Within SevenNet-l3i5+D3(BJ) (machine-learned potential), Ag-site Pb in LiAgGa2S4 (I-4) (1/4 substitution) is found to have a substitution energy of 0.57 eV.
Within r²SCAN+rVV10, Si-site Ir in Ni2SiO4 spinel (1/4 substitution) is found to have a net spin moment of the cell of 15 μB and a largest spin moment on one atom of 1.617 μB.